First-principles data

* Bi1 Ga1 O2 [R-3m, No. 166]: DFT (r2SCAN) hyperbolic window width ΔE 1.01 eV, C* 16, CIE L* 74, a* 15, b* -3, lowest principal plasma energy 2.86 eV